Simulation summary

Hydrogen in an interstitial position paired with a missing nitrogen atom (H<sub>i</sub>–v<sub>N</sub>) in beta-Si<sub>3</sub>N<sub>4</sub> (on the N site with 3 Si neighbours at a mean 1.73 Å, net spin 1 μB at charge +1 and 0 μB at charge 0, in a metastable form at charge +1) was studied in r2SCAN + one-dimensional multiphonon theory with HSE06 coupling (remark: one charge is never the lowest (negative U); from an extrapolated curve; such values missed their lab check badly, and real capture can be far faster), where its direct multiphonon hole capture cross-section at 300 K, charge state 0 equals 7.6e-20 cm². Within r2SCAN + one-dimensional multiphonon theory with HSE06 coupling, Ir on Al's site in wurtzite AlN [P63mc] (net spin 1 μB at charge +1 and 2 μB at charge 0) (remark: from an extrapolated curve; other routes probably dominate; such values missed their lab check badly, and real capture can be far faster) is found to have a direct multiphonon hole capture cross-section at 300 K, charge state 0 of 6e-24 cm².